First-principles data

With GFN1-xTB (tight binding), we obtain for Pb4TeSe3 (space group Pm-3m) a PbSe–PbTe mixing energy (Fm$\bar{3}$m endmembers as reference) of 33.23 meV atom⁻¹.